r²SCAN run on Sn3Au4CaSr2 (P-4m2) finished: absolute value of eQV_zz/h at the calcium nucleus = 3.00 MHz, highest Ca NQR frequency = 0.642 MHz
r2SCAN+rVV10 run on BiTlLiRb (R3m) finished: m*_DOS (electrons) = 0.91 m0, effective density of states in the conduction band at 300 K = 2.2e+19 per cm³, CB1–CB2 separation = 1.54 eV, hole mass = 0.43 m0, hole density-of-states effective mass = 1.4 m0, N_V (300 K) = 4e+19 per cm³